Simulation summary

compound	space group	case	method	result
Zr3ZnC	Cmcm	-	r²SCAN	ρ_calc 6.56 g/cm^3; energy relative to competing phases -21 meV per atom; crystal binding energy relative to isolated atoms 5.82 eV atom⁻¹; electronic DOS g(EF) 0.62 per eV per atom
Rb2LiYH6	Fm-3m	-	r²SCAN	net spin moment 0.00 Bohr magnetons per atom
Mo₂SiO₄	Fddd, No. 70	-	r2SCAN+U	ρ_calc 5.47 g/cm^3; energy relative to competing phases 201 meV per atom
Tl3Hf4Zr2N4	P63/mmc	no spin	r²SCAN	computed VBM–CBM gap 0.00 eV